Computed values

| Formula | System | Method | Remark | 0 K thermochemical threshold energy [eV] |
|---|---|---|---|---|
| CF3CCH2⁺ + F + 2e⁻ channel in electron ionization of gas-phase CF3CF=CH2 | parent molecule: 2,3,3,3-tetrafluoropropene | CCSD(T)//ωB97X-D3(BJ) | - | 14.56 |
| gas-phase ion-pair formation e⁻ + Sn(NEtMe)4 → Sn(NEtMe)3⁻ + NEtMe⁺ (rearranged) + e⁻ | - | PBE0-D3(BJ)//ωB97X-D3(BJ) | not checked against measurements | 5.33 |
| electron-induced heterolytic cleavage SiH(CF3) → Si(CF3)⁺ + H⁻ with isomerization of the cation in the gas phase | - | B2GP-PLYP-D3(BJ)//ωB97X-D3(BJ) | not checked against measurements | 9.21 |
| gas-phase ion-pair formation e⁻ + SnMe3(OMe) → SnMe3⁺ + OCH3⁻ + e⁻ | - | ωB97M-V//ωB97X-D3(BJ) | not checked against measurements | 8.31 |
| gas-phase ion-pair formation e⁻ + RhMeF2 → RhMeF⁺ + F⁻ + e⁻ | - | r2SCAN-D4//ωB97X-D3(BJ) | not checked against measurements | 9.81 |
| the gas-phase ion-pair formation e⁻ + GeH2Me2 → GeHMe2⁺ + H⁻ + e⁻ | - | PBE0-D3(BJ)//ωB97X-D3(BJ) | not checked against measurements | 9.63 |
| the gas-phase dissociative ionization e⁻ + PbCl4 → PbCl3 + Cl⁺ + 2 e⁻ | - | ωB97M-V//ωB97X-D3(BJ) | not checked against measurements | 15.57 |
| gas-phase dissociative ionization e⁻ + Rh(OMe) → Rh⁺ + OCH3 + 2 e⁻ | - | B2GP-PLYP-D3(BJ)//ωB97X-D3(BJ) | not checked against measurements; an atom's spin-orbit lowering may be too small | 9.88 |
| gas-phase dissociative ionization e⁻ + SnCl2(thf) → SnCl2 + THF⁺ + 2 e⁻ | thf: tetrahydrofuran | ωB97M-V//ωB97X-D3(BJ) | not checked against measurements | 10.12 |
| Cl-loss channel forming RuO⁻ in DEA to gaseous RuOCl | - | r2SCAN-D4//ωB97X-D3(BJ) | not checked against measurements; a ground state's spin is unsure | 2.46 |
| dissociative electron attachment to gas-phase CoCl(OH) forming OH⁻ and CoCl | - | r2SCAN-D4//ωB97X-D3(BJ) | not checked against measurements | 2.56 |
| gas-phase DEA reaction PbI3 + e⁻ → PbI2 + I⁻ | - | PBE0-D3(BJ)//ωB97X-D3(BJ) | not checked against measurements | -2.24 |
| the gas-phase dissociative electron attachment e⁻ + SnMe3(CH2SiMe3) → SnMe2(CH2SiMe3) + CH3⁻ | - | ωB97M-V//ωB97X-D3(BJ) | not checked against measurements | 2.93 |
| gas-phase electron–ReO2Cl2 collision process yielding the ReO2Cl⁺ fragment ion, a neutral Cl atom and 2 free electrons | - | r2SCAN-D4//ωB97X-D3(BJ) | not checked against measurements | 13.02 |
| gas-phase dissociative electron attachment e⁻ + Ru(NMe2)3 → Ru(NMe2)2 + NMe2⁻ | - | B2GP-PLYP-D3(BJ)//ωB97X-D3(BJ) | not checked against measurements | 2.72 |
| gas-phase dissociative electron attachment e⁻ + GaPhCl2 → GaCl2 + Ph⁻ | - | PBE0-D3(BJ)//ωB97X-D3(BJ) | not checked against measurements | 2.63 |